Computed values

Within DFT (r2SCAN), PaNi (Cmcm) is found to have a D_calc of 13.17 g/cm^3, a cohesion energy of 5.84 eV/atom and a DOS at the Fermi level of 1.069 per eV per atom.
Within r²SCAN+rVV10, B6As (Cmcm) is found to have a D_calc of 3.59 g/cm^3, a ΔE vs. competing phases of 15 meV per atom and a cohesion energy of 6.03 eV/atom. When B6As (rhombohedral, R-3m) is measured, the density is 3.58 g/cm³.
Within r²SCAN+U, Ru2VO4F2 (Pnnm) is found to have a D_calc of 5.98 g/cm^3 and a DOS at the Fermi level of 0.186 per eV per atom.
cesium selenide (P42/mnm, no. 136) was studied in DFT (r2SCAN), where its D_calc equals 3.12 g/cm^3, its ΔE vs. competing phases equals 119 meV per atom and its cohesion energy equals 2.46 eV/atom. Measurements on Cs2Se (phase not stated) find a density of 4.39 g/cm³ (pycnometric) and a cohesive energy of 2.85 eV per atom (heats of formation).
Within r²SCAN+U, KFe2Ge4O11(OH) (C2/m) is found to have a D_calc of 4.85 g/cm^3 and a ΔE vs. competing phases of 27 meV per atom.
N6Ta3Ti (Cmcm, no. 63) was studied in DFT (r2SCAN), where its D_calc equals 9.14 g/cm^3, its cohesion energy equals 6.91 eV/atom and its DOS at the Fermi level equals 0.157 per eV per atom.
Within DFT (r2SCAN), CrZn (Fd-3m, no. 227) is found to have a D_calc of 6.83 g/cm^3, a cohesion energy of 2.38 eV/atom and a DOS at the Fermi level of 0.518 per eV per atom.
Within r²SCAN+U, Ba2MnF7 (P21/c) is found to have a D_calc of 4.78 g/cm^3 and a ΔE vs. competing phases of 5 meV per atom.